DFT results

Within optB88-vdW, SnGeS2 (space group Pm) (remark: doubtful: it includes the strain energy of another functional's geometry) is found to have a formation energy from the elements of -0.5 eV atom⁻¹.

Within HSE06, MgSc2CSn (space group P4/mmm) is found to have a formation energy from the elements of -0.7 eV atom⁻¹.